Calculated properties

Compound & Functional & Remark & Change in enthalpy on reaction, ΔH, at 298 K [eV] \\
\hline
Mo(CH₂CHCHCH₂)₃(g) + 3 CH₃CH(CH₃)OH(g) → Mo(s) + 3 CH₃C(CH₃)O(g) + 6 C₂H₄(g) & ωB97M-V with measured sublimation enthalpies & this method missed its lab check & 0.78 \\
reaction Ru(CH2CHCHCH2)(CO)3(g) + 3 CH3OH(g) → Ru(s) + CH2CHCHCH2(g) + 6 HCHO(g) & ωB97M-V with measured sublimation enthalpies & this method missed its lab check & 4.25 \\